Compound & Space group & System & Theory & 900 K Seebeck coefficient when doped to 1e+18 carriers per cubic centimeter [μV K⁻¹] & 900 K Seebeck coefficient when doped to 1e+19 carriers per cubic centimeter [μV K⁻¹] & 900 K Seebeck coefficient when doped to 1e+20 carriers per cubic centimeter [μV K⁻¹] & 900 K Seebeck coefficient when doped to 1e+21 carriers per cubic centimeter [μV K⁻¹] \\
\hline
MgZnO2 & I-42d & holes & HSE06 + spin-orbit coupling & 873 & 674 & 476 & 281 \\
Sn2(PO4)Cl & Ama2 & electrons & r²SCAN + spin-orbit coupling & -677 & -479 & -285 & -111 \\